substitutional tungsten (W_In) with additional hydrogen near the a-Al2O3/a-In3GaZn2O8 heterointerface, 6.5 Å into the amorphous In3GaZn2O8 from interface 1 by DFT-HSE06 (remark: one site in one model; not checked against measurements) → binding energy (positive if bound) relative to interstitial H 5.3 Å into the amorphous In3GaZn2O8 (Fermi level at the VBM of amorphous In3GaZn2O8) -1.26 eV, binding energy (positive if bound) relative to interstitial H 5.3 Å into the amorphous In3GaZn2O8 (Fermi level at mid-gap of amorphous In3GaZn2O8) -1.26 eV, binding energy (positive if bound) relative to interstitial H 5.3 Å into the amorphous In3GaZn2O8 (Fermi level at the CBM of amorphous In3GaZn2O8) -0.95 eV